Calculated properties

K2LiLaBr6 (P21/c) by hybrid DFT (HSE06) -> calculated least direct gap 5.73 eV, calculated band gap with spin-orbit coupling 5.48 eV, calculated least direct gap with spin-orbit coupling 5.56 eV
Ag2Mg3F8 (C2/m) by hybrid DFT (HSE06) -> calculated least direct gap 4.62 eV, calculated band gap with spin-orbit coupling 4.45 eV, calculated least direct gap with spin-orbit coupling 4.52 eV
MgNiCoO4 (Imma) by hybrid DFT (HSE06) -> calculated least direct gap 1.82 eV
Y7RuI12 (R-3) by hybrid DFT (HSE06) -> calculated least direct gap 0.30 eV
KNa5Br6 (C2/m) by hybrid DFT (HSE06) -> calculated least direct gap 5.43 eV, calculated band gap with spin-orbit coupling 5.26 eV, calculated least direct gap with spin-orbit coupling 5.26 eV
C4H10Cl2FeN2 (C2/c) by r2SCAN+rVV10 -> calculated least direct gap 0.98 eV
Mg3AlSb3 (Pnma) by hybrid DFT (HSE06) -> calculated least direct gap 0.33 eV, calculated band gap with spin-orbit coupling 0.19 eV, calculated least direct gap with spin-orbit coupling 0.30 eV
BaAgAuTe2 (Cmme) by hybrid DFT (HSE06) -> calculated least direct gap 1.40 eV, calculated band gap with spin-orbit coupling 1.07 eV, calculated least direct gap with spin-orbit coupling 1.27 eV
Sr2SbH (P4/nmm) by r2SCAN+rVV10 -> calculated least direct gap 1.51 eV, calculated band gap with spin-orbit coupling 1.06 eV
C11H11F3O4 (C2) by hybrid DFT (HSE06) -> calculated least direct gap 4.97 eV, calculated band gap with spin-orbit coupling 4.97 eV
C15H16N2OS (P21) by hybrid DFT (HSE06) -> calculated least direct gap 4.25 eV, calculated band gap with spin-orbit coupling 4.25 eV
3R-NbS2 by hybrid DFT (HSE06) -> calculated least direct gap 0.69 eV
GaSBr (Pca21) by hybrid DFT (HSE06) -> calculated least direct gap 3.87 eV, calculated band gap with spin-orbit coupling 3.75 eV, calculated least direct gap with spin-orbit coupling 3.75 eV
K3Ce3PuO8 (R-3m) by r2SCAN+U -> calculated least direct gap 0.21 eV, calculated band gap with spin-orbit coupling 0.22 eV
ordered CsBr0.4Cl0.6 (C2/m) by hybrid DFT (HSE06) -> calculated least direct gap 5.73 eV, calculated band gap with spin-orbit coupling 5.61 eV, calculated least direct gap with spin-orbit coupling 5.61 eV
C24H18Cl4Mn2N12 (P-1) by hybrid DFT (HSE06) -> calculated least direct gap 2.49 eV